{"formula": "V3Mo2Cr2", "sg": "C2/m", "xc": "r2SCAN with spin–orbit coupling", "magnetic anisotropy constant [MJ/m³]": 0.53, "magnetic anisotropy energy [meV per magnetic atom]": 0.063}
{"formula": "Ta2Te3Se", "sg": "P-6m2", "xc": "r2SCAN+rVV10", "formation energy [eV/atom]": -0.52}
{"formula": "Ca6Ag5In", "sg": "Cmmm", "xc": "DFT-r2SCAN", "interband ε2 (0.5 eV)": 96, "interband ε2 (0.75 eV)": 39, "interband ε2 (1 eV)": 14, "interband ε2 (1.25 eV)": 7.3, "interband ε2 (1.5 eV)": 5.9, "interband ε2 (2 eV)": 5.8}
{"formula": "Li2BaNpF8", "sg": "C2", "xc": "DFT-r2SCAN", "magnetisation [T]": 0.21}